* amorphous HfO2 surface with an OH density of 6.7 nm⁻², tetrakis(dimethylamido)hafnium adsorbed on a full inhibitor layer of butanoic acid (bound by nPrCOOH + OH* → C4H7O2* + H2O; 5.0 per nm²), less one molecule per cell,, in-plane cell area 1.19 nm², pressure of the gas 10 Pa: transition-state theory on optB88-vdW//r2SCAN+rVV10 (remark: not checked against measurements; one patch of a glass that a learned potential made; with estimated vibrations) lg θeq for molecular adsorption at 250 °C, with no reactions considered -5.1
* clean TiN(100), reaction MoCl5 → MoCl4* + Cl* at a full inhibitor layer of methanesulfonic acid (bound by MeSO3H → CH3SO3* + ½ H2; 5.6 per nm²), in-plane cell area 1.78 nm², pressure of the gas 10 Pa: transition-state theory on r2SCAN+rVV10 (remark: not checked against measurements; from a constrained structure, not a true saddle; the adsorbed precursor is ionized, so this holds only at about one per cell; with estimated vibrations) lg(A/s⁻¹) for the forward reaction of the adsorbed reactant, T = 400 °C 10.8, log10[k(400 °C)/s⁻¹] for the adsorbed precursor state reacting -24.4